DFT results

| Crystal | Space group | Theory | Remark | Mean electron effective mass [electron masses] |
|---|---|---|---|---|
| Sr<sub>2</sub>CaZr<sub>3</sub>N<sub>6</sub> | C2/m, no. 12 | r2SCAN | doubtful | 0.29 |
| Na<sub>2</sub>SrSnBr<sub>6</sub> | R3, no. 146 | PBEsol | - | 1.20 |
| LiCu<sub>3</sub>TiSe<sub>4</sub> | P-43m, no. 215 | WC | - | 1.34 |
| RbTl2NbSe4 | I-42m | r²SCAN+rVV10 | doubtful | 1.05 |
| GaNbO<sub>4</sub> | I-4m2, no. 119 | TASK | doubtful | 0.60 |
| ordered KCaI<sub>0.5</sub>Br<sub>2.5</sub> | Amm2, no. 38 | PBEsol | doubtful | 0.35 |
| K<sub>4</sub>Pd<sub>2</sub>S<sub>5</sub>O | Cm, no. 8 | PBEsol | doubtful | 3.92 |
| AgZnAsO<sub>4</sub> | I-4, no. 82 | r2SCAN | - | 0.35 |
| LiScRhP | F-43m, no. 216 | r2SCAN | - | 0.39 |
| Sc2CF2 | P-3m1 | HSE06 | - | 0.65 |
| ordered AlAs<sub>0.8</sub>Sb<sub>0.2</sub> | I-4, no. 82 | r2SCAN | doubtful | 0.32 |
| Ga2STe2 | Cc | WC | - | 0.23 |
| BaLaAgS<sub>3</sub> | Cmcm, no. 63 | r²SCAN+SOC | - | 0.81 |
| Sr<sub>2</sub>CdSe<sub>2</sub>F<sub>2</sub> | P-4m2, no. 115 | GLLB-SC | - | 0.34 |
| Ba2SnO4 | Fddd | HSE06 | - | 0.41 |
| ordered Zn<sub>0.5</sub>Cd<sub>0.5</sub>GeP<sub>1.5</sub>As<sub>0.5</sub> | P1, no. 1 | SG4 | - | 0.07 |
| BaSrCdAs<sub>2</sub> | Cmc2<sub>1</sub>, no. 36 | LDA | - | 0.11 |
| AlIn2GaO4F4 | Cm | PBEsol | - | 0.31 |
| BaSrSn | F-43m, no. 216 | PBEsol | doubtful: the gap is so narrow that the bands may be inverted | 1.05 |
| ordered RaMg<sub>2</sub>Se<sub>1.5</sub>S<sub>1.5</sub> | C2, no. 5 | MVS | - | 0.43 |
| defect chalcopyrite CdAl<sub>2</sub>Te<sub>4</sub> | - | LDA | - | 0.30 |
| RbCdSbBr₃Cl₃ | No. 1 | PBEsol | doubtful | 1.08 |
| CsRbK<sub>2</sub>OI<sub>2</sub> | I4mm, no. 107 | r²SCAN+D3(BJ) | - | 0.36 |
| KAlTe2 | I-42d | PBEsol | - | 0.23 |